Simulation summary

Compound, System, Method, Remark, "Log10 of the Eyring rate per bond in s⁻¹ (80 °C, in pure water)", "Log10 of the Eyring rate per bond in s⁻¹ (160 °C, in pure water)"
aqueous-phase hydrolysis of the Ga-O linkage by water in the GaCl₂(H₂O)-OGa(OH)₂(H₂O) cluster representing Ga₂O₃, hydrolytic cleavage in neat water with 3 additional explicit waters, LC-ωPBE-D3(BJ)/SMD//B3LYP-D4, "this method missed its lab check; the change with temperature is unreliable; the metal has fewer neighbors than in many solids, so may react far more easily than its film; the metal may hold too few waters; ωB97M-V's barriers on metals are below measured ones; forms with a further bridge, which can be much lower, were left out", 6.9, 6.1